Compound & System & Theory & Remark & Log10 of the uptake rate on Ru(0001) over that on dried SiO2 (150 °C) & Log10 of the uptake rate on Ru(0001) over that on dried SiO2 (250 °C) \\
\hline
bare Ru(0001) versus dried amorphous SiO2, with strained, exposed Si and 1.4 free OH per nm² & initial uptake of tricarbonyl(trimethylenemethane)ruthenium after the inhibitor aniline (100 Pa; a layer with a one-molecule gap in each cell wherever it stays), precursor at 10 Pa & transition-state theory on optB88-vdW//r²SCAN+rVV10 (no better than guessing on published processes) & r2SCAN+rVV10 missed its lab check on sticking probabilities; first steps on ideal surfaces, not a film's selectivity; one patch of a glass that a learned potential made; the slab has a lower form; this approach missed its lab check on selectivity; uptake on Ru(0001) may be too high & 8.2 & 8.4 \\